DFT results

Crystal & Symmetry & System & Theory & Remark & Result \\
\hline
4H-SiC & - & Mg dopant on a Si site next to a Ti dopant on a Si site, Si(k) and Si(k) sites, total magnetization 1 μ_B (q = -1) and 0 μ_B (q = -2) & DD-r2SCAN & such barriers missed their lab check, and real ones can be far lower & classical thermal barrier for electron capture from the 1D configuration-coordinate model, starting charge state -1 1.77 eV; Marcus barrier for electron capture in charge state -1 2.16 eV; E_b (Marcus), hole capture, q = -2 0.48 eV \\
the reaction WH2Cp2* + O* → WH2(cyclo[CCHCHCHCH])(Cp)* + OH* on W(110) & - & - & optB88-vdW//rev-vdW-DF2 & the same calculation in rev-vdW-DF2 missed its lab check; an adsorbate's ring lies on the surface, and has nearly left its metal & ΔE‡ from the separately adsorbed reactants 1.58 eV \\
hydroxylated α-Al2O3(0001), with 15.3 bridging OH per nm² & - & Si atom (in Cl2Si; bonded to 2 Cl, and to 3 O of the surface) of the adsorbed product of the step O-H* + O-SiCl3* → (O)2SiCl2* + HCl (earlier: SiCl4 binds at O-H and loses Cl as HCl), coverage 0.73 per nm² & PBEsol ΔSCF on r2SCAN+rVV10 geometries & its lab check passed, but had no case like this; the product may have lower forms & Si 2p3/2 BE (vs. E_vac of the adsorbate-free surface, one-point calibration to experiment) 106.73 eV \\
amorphous In-Ga-Zn oxide (In:Ga:Zn = 3:1:1) & - & Ga atom (neighbours O at 1.83, 1.88, 2.08 and 2.25 Å; H at 1.66 Å; nearest metal In at 3.09 Å; 1.66 Å from the defect) at an O vacancy holding one H (charge +1; as H on metal; the missing O was bonded to 2 In and 1 Ga; nearest metals Ga at 1.8 Å, In at 2.1 Å, In at 2.6 Å, In at 3.2 Å and In at 3.7 Å) & HSE06 ΔSCF on r2SCAN geometries & not checked against measurements; a learned potential made the glass; without the cell's charged background, about 0.2 eV higher per unit of positive charge & Ga 2p chemical shift in binding energy, referenced to the average of all Ga sites in the defect-free film 0.65 eV \\
amorphous phase of GeSe & - & one H2 molecule & r2SCAN+rVV10 & not checked against measurements; a learned potential made the glass & incorporation energy at the lowest-energy site (relative to the isolated gas species, negative if bound, median of 5 supercells) -0.01 eV; solution energy E_sol including ZPE at the lowest-energy site (vs. the free gas, negative = bound, median of 5 cells) 0.06 eV \\
acidic hydrolytic cleavage of the Zr-O bond joining ZrF3 and OSi(OH)3 by H3O⁺ in aqueous solution, as a cluster model of zirconium silicate & - & explicit solvation by 3 extra waters, 1 molar etchant, hydrolytic mechanism & B3LYP-D4/C-PCM & this method missed its lab check; B3LYP-D4 and ωB97M-V disagree, so the saddle may be misplaced; the metal has fewer neighbors than in many solids, so may react far more easily than its film; the metal may hold too few waters; ωB97M-V's barriers on metals are below measured ones; forms with a further bridge, which can be much lower, were left out & ΔG at 25 °C from the lower to the upper of the two points defining the ωB97M-V barrier 49.5 kJ mol⁻¹ \\
Ge(111), with one F on each top Ge atom & - & etch step (*Ge)3GeF + HCl(g) → (*Ge)2GeClF + *GeH (HCl breaking the Ge-Ge back bond), 1.25 nm² cell & r2SCAN+rVV10 & not checked against measurements & E_ads before reaction (negative = bound) -0.17 eV; reaction energy from the separated reactants to the product 0.20 eV \\
HfZrO4 & Pc & La dopant on a Zr site next to an Y dopant on a Hf site, polar orthorhombic phase, Hf and Zr in alternate (001) planes, charge -1, spin 1/2, about C1 symmetry, nucleus: Zr with 7 O at 2.03 to 2.31 Å, 2.13 Å from the atom with the most spin & HSE06 & this charge is never the stable one; the isotropic part is numerically unsure by about 3 MHz; the isotropic part lacks core polarization & ⁹¹Zr isotropic hyperfine coupling constant 15.4 MHz \\
IrO2 & P4_2/mnm & vacancy-mediated Au diffusion, replacing iridium, with an iridium-site vacancy as its partner & r2SCAN & a structure wasn't relaxed in its final electronic state & Bader charge on Au at the saddle point 1.36 e; transition-state gold magnetic moment 0.12 Bohr magnetons; V_rel (saddle point) 4.5 Å³; d_min(Au-O) at the TS 1.97 angstrom \\
a Ga dangling bond (backed by two As and one O) with added F near the interface of Al2O3 on Ga-terminated GaAs(001) & - & 0.7 Å into the GaAs from interface 1, the upper cation-terminated (001) face of GaAs against Al2O3 & HISS & one site in one model; shallow levels aren't counted; a lower structure may be missing; the passivant also bonds to other atoms & stable charge state q for E_F anywhere in the GaAs band gap 0.00 e \\
reaction RhCp(CO)2* → Rh(cyclo[CCHCHCHCH])(CO)2* + H* on Rh(111) precovered with 5.7 CO per nm² & - & in-plane cell area 1.57 nm² & rev-vdW-DF2 & this method missed its lab check on clean surfaces' barriers; a ligand is bound by another atom than usual; an adsorbate's ring lies on the surface, and has nearly left its metal; the barrier may be too high, as the path starts above the reactants' lowest state & reverse barrier height, E_b,rev, from products at infinite separation on the surface 1.27 eV \\
oxygen vacancy with an added fluorine atom near the interface of monoclinic HfO2(001) deposited on amorphous SiO2 & - & 2.0 Å into the a-SiO2 from interface 1 & HISS & one site in one model; the same calculation in HSE06 missed its lab check & thermodynamic transition level ε(+1/-1) referenced to the valence band maximum of monoclinic HfO2 5.59 eV \\
indium gallium oxide (amorphous, 1 In per 1 Ga) & - & O atom (bonded to 1 In and 2 Ga; 2.89 Å from the defect) at an O vacancy (charge +2; the missing O was bonded to 1 In and 2 Ga; nearest metals Ga at 1.9 Å, Ga at 2.1 Å, In at 2.4 Å, In at 3.4 Å and In at 3.6 Å) & r2SCAN & not checked against measurements; a learned potential made the glass; without the cell's charged background, about 0.2 eV higher per unit of positive charge; with the core hole its sign may differ & initial-state O 1s binding energy relative to the average for oxygen in the defect-free film 0.28 eV; defect-induced initial-state shift in the O 1s binding energy of the same atom 0.34 eV \\
vanadium at the coincidence interface of copper (111) with silicon-terminated 3C-SiC(111) & - & most open Cu site, solute density 1/0.72 nm⁻², coincidence cell 13:9, twist 13.9°, ε(SiC) = -1.4%, -1.4% & r2SCAN & not checked against measurements; an idealized interface, with no sites tried inside the SiC & segregation energy ΔE_seg from a bulk Cu substitutional site (negative if bound) -0.37 eV \\
amorphous In-Ga-Zn oxide (In:Ga:Zn = 2:1:3) & - & O atom (bonded to 2 In, 1 Ga and 1 Zn; 2.85 Å from the defect) at an O vacancy (charge +2; the missing O was bonded to 2 In and 2 Zn; nearest metals In at 2.4 Å, In at 2.4 Å, Zn at 2.6 Å, Zn at 3.4 Å and Zn at 3.5 Å) & r2SCAN & such values missed their lab check; a learned potential made the glass & C_Q (e²qQ/h) of ¹⁷O 1.96 MHz; EFG asymmetry parameter η 0.21 \\
β-Si3N4(0001) with NH2 and NH coverages of 6.0 and 6.0 nm⁻² & - & band of the Si-N stretch of NH2 bonded to Si (mixed with the motion of the slab's own bonds; 5 modes per cell) at the reacting site before the step Ru(dmbd)(CO)3 → Ru(dmbd)(CO)2* + CO (dmbd = 2,3-dimethylbutadiene), in-plane cell area of 1.5 nm² & PBEsol & - & d_avg of the bonds involved in the stretching mode 1.732 angstrom \\